{"compound": "hydrolysis of the Si-Si bond in Si(OH)2F-SiH3 (a cluster model of silicon) in aqueous solution", "system": "3 further explicit waters, in pure water, associative path", "method": "ωB97M-V/SMD//B3LYP-D4", "remark": "this method missed its lab check", "ΔG‡ at 25 °C (maximum rise in G from the reactants or any prior minimum) [kJ/mol]": 84.3, "log10 of the Eyring rate constant per bond (s⁻¹) in pure water at 25 °C": -2.0}
{"compound": "wet-etch step in which liquid water breaks the Si-C bond of Si(CH2SiH3)2F-CH2SiH3 (cluster model for SiC or SiCO)", "system": "3 further explicit waters, in pure water, associative path", "method": "ωB97M-V/C-PCM//B3LYP-D4", "remark": "this method missed its lab check", "ΔG‡ at 25 °C (maximum rise in G from the reactants or any prior minimum) [kJ/mol]": 191.0, "log10 of the Eyring rate constant per bond (s⁻¹) in pure water at 25 °C": -20.7}
{"compound": "OH⁻-induced Si–Si cleavage of SiHF2-SiH3 in water (cluster model for Si)", "system": "3 further explicit waters, etchant at 1 mol/L, associative path", "method": "LC-ωPBE-D3(BJ)/SMD//B3LYP-D4", "remark": "this method missed its lab check", "ΔG‡ at 25 °C (maximum rise in G from the reactants or any prior minimum) [kJ/mol]": 62.8, "log10 k (Eyring, per bond, k in s⁻¹, 25 °C, 1 M etchant)": 1.8}
{"compound": "the aqueous cleavage of the Si-N bond of Si(OH)3-NH2 (a cluster model of silicon nitride) by F⁻", "system": "2 further explicit waters, etchant at 1 mol/L, associative path", "method": "r2SCAN-D4/SMD//B3LYP-D4", "remark": "this method missed its lab check; ωB97M-V's Si-N barriers are far below those from measured etch rates", "ΔG‡ at 25 °C (maximum rise in G from the reactants or any prior minimum) [kJ/mol]": 35.4, "log10 k (Eyring, per bond, k in s⁻¹, 25 °C, 1 M etchant)": 6.6}
{"compound": "aqueous cleavage of the Si-O bond of SiH-O at a corner of the cage Si4O6, whose other corners bear H (a cluster model of hydrogen silsesquioxane) by HF", "system": "3 further explicit waters, etchant at 1 mol/L, associative path", "method": "r2SCAN-D4/SMD//B3LYP-D4", "remark": "this method missed its lab check", "ΔG‡ at 25 °C (maximum rise in G from the reactants or any prior minimum) [kJ/mol]": 35.1, "log10 k (Eyring, per bond, k in s⁻¹, 25 °C, 1 M etchant)": 6.6}
{"compound": "breaking of the silicon-silicon bond in Si(SiH3)F2-SiH3 (a molecular model of silicon) by HF under aqueous conditions", "system": "4 further explicit waters, etchant at 1 mol/L, associative path", "method": "LC-ωPBE-D3(BJ)/SMD//B3LYP-D4", "remark": "this method missed its lab check", "ΔG‡ at 25 °C (maximum rise in G from the reactants or any prior minimum) [kJ/mol]": 83.0, "log10 k (Eyring, per bond, k in s⁻¹, 25 °C, 1 M etchant)": -1.8}
{"compound": "Zr–N bond cleavage in ZrF3-NHZr(OH)3 (a cluster model of an oxidized zirconium nitride surface) by HF2⁻ in aqueous solution", "system": "3 further explicit waters, etchant at 1 mol/L, a path on which the metal first binds the new group", "method": "r2SCAN-D4/SMD//B3LYP-D4", "remark": "this method missed its lab check; another path, with a much lower barrier, may be taken instead; the metal has fewer neighbors than in many solids, so may react far more easily than its film; the metal may hold too few waters; ωB97M-V's barriers on metals are below measured ones; forms with a further bridge, which can be much lower, were left out", "ΔG‡ at 25 °C (maximum rise in G from the reactants or any prior minimum) [kJ/mol]": 76.6, "log10 k (Eyring, per bond, k in s⁻¹, 25 °C, 1 M etchant)": -0.6}
{"compound": "aqueous cleavage of the Si-O bond of Si(CH2SiH3)(OH)2-OSiH3 (a cluster model of a low-k film or a silane's monolayer) by H3PO4", "system": "3 further explicit waters, etchant at 1 mol/L, an alternative to the lowest path found, associative path", "method": "ωB97M-V/C-PCM//B3LYP-D4", "remark": "this method missed its lab check", "ΔG‡ at 25 °C (maximum rise in G from the reactants or any prior minimum) [kJ/mol]": 87.8}
{"compound": "the aqueous cleavage of the Si-O bond of Si(OSiH3)2F-OSiH3 (a cluster model of SiO2) by OH⁻", "system": "3 further explicit waters, etchant at 1 mol/L, associative path", "method": "r2SCAN-D4/SMD//B3LYP-D4", "remark": "this method missed its lab check", "ΔG‡ at 25 °C (maximum rise in G from the reactants or any prior minimum) [kJ/mol]": 43.9, "log10 k (Eyring, per bond, k in s⁻¹, 25 °C, 1 M etchant)": 5.1}
{"compound": "the aqueous oxidation of the Ge-Si bond of Ge(SiH3)(OH)2-SiH3 (a cluster model of SiGe) by H2O2", "system": "6 further explicit waters, etchant at 1 mol/L, an alternative to the lowest path found, multistep oxidation", "method": "PBE0-D3(BJ)/SMD//B3LYP-D4", "remark": "this method missed its lab check; ωB97M-V's barriers for Ge and SiGe are far above those from measured etch rates", "ΔG‡ at 25 °C (maximum rise in G from the reactants or any prior minimum) [kJ/mol]": 87.8}
{"compound": "rupture of the Si–O linkage in an anionic cluster model of borosilicate glass, Si(OH)3-OB(OH)3⁻, by H3PO4 with water as solvent", "system": "3 further explicit waters, etchant at 1 mol/L, associative path", "method": "r2SCAN-D4/SMD//B3LYP-D4", "remark": "this method missed its lab check", "ΔG‡ at 25 °C (maximum rise in G from the reactants or any prior minimum) [kJ/mol]": 57.5, "log10 k (Eyring, per bond, k in s⁻¹, 25 °C, 1 M etchant)": 2.7}
{"compound": "aqueous cleavage of the Ga-O bond of Ga(OH)2(H2O)-OZn(OH)(H2O)2 (a cluster model of an oxide of In, Ga, Zn or Sn, such as IGZO or ITO) by water", "system": "3 further explicit waters, in pure water, hydrolysis", "method": "ωB97M-V/C-PCM//B3LYP-D4", "remark": "this method missed its lab check; the metal has fewer neighbors than in many solids, so may react far more easily than its film; the metal may hold too few waters; ωB97M-V's barriers on metals are below measured ones; forms with a further bridge, which can be much lower, were left out", "ΔG‡ at 25 °C (maximum rise in G from the reactants or any prior minimum) [kJ/mol]": 53.6, "log10 of the Eyring rate constant per bond (s⁻¹) in pure water at 25 °C": 3.4}
{"compound": "the aqueous cleavage of the Ga-O bond of Ga(OH)2(H2O)-OGa(OH)2(H2O) (a cluster model of Ga2O3) by NH2OH (by its O)", "system": "3 further explicit waters, etchant at 1 mol/L, an alternative to the lowest path found, a path on which the metal first binds the new group", "method": "r2SCAN-D4/SMD//B3LYP-D4", "remark": "this method missed its lab check; the metal has fewer neighbors than in many solids, so may react far more easily than its film; the metal may hold too few waters; ωB97M-V's barriers on metals are below measured ones; forms with a further bridge, which can be much lower, were left out", "ΔG‡ at 25 °C (maximum rise in G from the reactants or any prior minimum) [kJ/mol]": 39.5}
{"compound": "rupture of the silicon–carbon bond of the low-k organosilicate model compound SiF3-CH3 by HF in an aqueous medium", "system": "6 further explicit waters, etchant at 1 mol/L, an alternative to the lowest path found, associative path", "method": "ωB97M-V/C-PCM//B3LYP-D4", "remark": "this method missed its lab check", "ΔG‡ at 25 °C (maximum rise in G from the reactants or any prior minimum) [kJ/mol]": 153.3}
{"compound": "OH⁻-induced splitting of the Si–N bond of the water-solvated silicon nitride cluster Si(NH2)3-NHSiF3", "system": "3 further explicit waters, etchant at 1 mol/L, associative path", "method": "LC-ωPBE-D3(BJ)/SMD//B3LYP-D4", "remark": "this method missed its lab check; ωB97M-V's Si-N barriers are far below those from measured etch rates", "ΔG‡ at 25 °C (maximum rise in G from the reactants or any prior minimum) [kJ/mol]": 73.2, "log10 k (Eyring, per bond, k in s⁻¹, 25 °C, 1 M etchant)": 0.0}
{"compound": "cleavage of the Si-H bond in SiHF2-H by aqueous F⁻", "system": "3 further explicit waters, etchant at 1 mol/L, associative path", "method": "PBE0-D3(BJ)/SMD//B3LYP-D4", "remark": "this method missed its lab check", "ΔG‡ at 25 °C (maximum rise in G from the reactants or any prior minimum) [kJ/mol]": 84.4, "log10 k (Eyring, per bond, k in s⁻¹, 25 °C, 1 M etchant)": -2.0}
{"compound": "F⁻-assisted hydrolysis of the Si–O bond in Si(OSiH3)(OH)2-OSiH3 (SiO2 cluster model) in aqueous solution", "system": "3 further explicit waters, etchant at 1 mol/L, associative path", "method": "ωB97M-V/SMD//B3LYP-D4", "remark": "this method missed its lab check", "ΔG‡ at 25 °C (maximum rise in G from the reactants or any prior minimum) [kJ/mol]": 68.7, "log10 k (Eyring, per bond, k in s⁻¹, 25 °C, 1 M etchant)": 0.8, "log k2 (Eyring, per bond, k2 in M⁻¹ s⁻¹, 25 °C, infinite dilution)": 0.8}
{"compound": "Ge–O bond cleavage in Ge(OH)2F-OGe(OH)3 (a cluster model of GeO2) by OH⁻ in aqueous solution", "system": "3 further explicit waters, etchant at 1 mol/L, associative path", "method": "r2SCAN-D4/SMD//B3LYP-D4", "remark": "this method missed its lab check", "ΔG‡ at 25 °C (maximum rise in G from the reactants or any prior minimum) [kJ/mol]": 51.4, "log10 k (Eyring, per bond, k in s⁻¹, 25 °C, 1 M etchant)": 3.8}
{"compound": "the aqueous oxidation of the Si-Si bond of Si(OH)3-SiH2OH (a cluster model of silicon) by HO2⁻", "system": "3 further explicit waters, etchant at 1 mol/L, multistep oxidation", "method": "DLPNO-CCSD(T)/CBS//B3LYP-D4 plus ωB97M-V/SMD solvation", "remark": "this method missed its lab check; rough, as its top isn't a saddle", "ΔG‡ at 25 °C (maximum rise in G from the reactants or any prior minimum) [kJ/mol]": 29.4, "log10 k (Eyring, per bond, k in s⁻¹, 25 °C, 1 M etchant)": 7.6}
{"compound": "W-O bond breaking by F⁻(aq) in WO3 modeled as a WO2(OH)-OWO2OH cluster", "system": "3 further explicit waters, etchant at 1 mol/L, a path on which the metal first binds the new group", "method": "PBE0-D3(BJ)/SMD//B3LYP-D4", "remark": "this method missed its lab check; the metal has fewer neighbors than in many solids, so may react far more easily than its film; the metal may hold too few waters; ωB97M-V's barriers on metals are below measured ones; forms with a further bridge, which can be much lower, were left out", "ΔG‡ at 25 °C (maximum rise in G from the reactants or any prior minimum) [kJ/mol]": 33.2, "log10 k (Eyring, per bond, k in s⁻¹, 25 °C, 1 M etchant)": 7.0}
{"compound": "breaking of the silicon–oxygen bond of Si(OSiH3)F2-OSiH3, a cluster mimicking SiO2, by the F⁻ anion with the NH4⁺ cation in water", "system": "3 further explicit waters, etchant at 1 mol/L, its parts already together, an alternative to the lowest path found, associative path", "method": "r2SCAN-D4/SMD//B3LYP-D4", "remark": "this method missed its lab check", "ΔG‡ at 25 °C (maximum rise in G from the reactants or any prior minimum) [kJ/mol]": 38.5}
{"compound": "Ge–Si bond oxidation in Ge(SiH3)(OH)2-SiH3 (SiGe model cluster) by aqueous HO2⁻", "system": "1 further explicit water, etchant at 1 mol/L, an alternative to the lowest path found, multistep oxidation", "method": "PBE0-D3(BJ)/SMD//B3LYP-D4", "remark": "this method missed its lab check; rough, as a constrained structure stands in for a saddle; with so few waters the separated reactants lie too high, so the etchant seems too reactive; ωB97M-V's barriers for Ge and SiGe are far above those from measured etch rates", "ΔG‡ at 25 °C (maximum rise in G from the reactants or any prior minimum) [kJ/mol]": 31.2}
{"compound": "Si(NH2)(OH)2-NH2 + HF reaction in water (Si–N bond breaking, silicon nitride cluster model)", "system": "3 further explicit waters, etchant at 1 mol/L, associative path", "method": "PBE0-D3(BJ)/SMD//B3LYP-D4", "remark": "this method missed its lab check; ωB97M-V's Si-N barriers are far below those from measured etch rates", "ΔG‡ at 25 °C (maximum rise in G from the reactants or any prior minimum) [kJ/mol]": 32.4, "log10 k (Eyring, per bond, k in s⁻¹, 25 °C, 1 M etchant)": 7.1}
{"compound": "the aqueous cleavage of the B-N bond of B(OH)2-NHSiH3 (a cluster model of SiBN) by HF", "system": "3 further explicit waters, etchant at 1 mol/L, an alternative to the lowest path found, associative path", "method": "ωB97M-V/SMD//B3LYP-D4", "remark": "this method missed its lab check", "ΔG‡ at 25 °C (maximum rise in G from the reactants or any prior minimum) [kJ/mol]": 75.9}